Calculated properties

crystal, space group, theory, remark, maximum zone-center phonon frequency (no LO-TO splitting) [1/cm]
cubic perovskite BaMoO3, -, MACE-MPA-0 (machine-learned potential), without LO-TO splitting, 435
orthorhombic O6PbSn2Sr, "Imm2, no. 44", GGA-PBEsol, without LO-TO splitting, 717